Computed values

PET-MAD (a learned potential, unrelaxed) predicts that substitutional As on Si site 2 (1 Ti, 3 Ge and 1 Si neighbors) in plane 1 of the amorphous Ti0.50(Si,Ge)0.50/Si0.5Ge0.5 interface (sample 17) has a segregation energy E_seg from the bulk of -0.198 eV.